First-principles data

roterbärite (BiPdCuSe₃), (010) surface, 11.9-Å-thick slab
functional: optB88-vdW
remark: doubtful: it includes the strain energy of another functional's geometry
E_surf: 0.62 J m⁻²

Co₆TaGe₆ (P6/mmm, No. 191), (10-11) surface, 11.2-Å-thick slab
functional: PET-OMat-S (machine-learned potential)
E_surf: 1.40 J m⁻²

Ga₅Ni₄Ru (P4/mmm, No. 123), (110) surface, 4.2-Å-thick slab
functional: r²SCAN
E_surf: 1.41 J m⁻²

CrMo₂WN₄ (P-6m2, No. 187), (11-20) surface, 5.6-Å-thick slab
functional: PBEsol
E_surf: 2.62 J m⁻²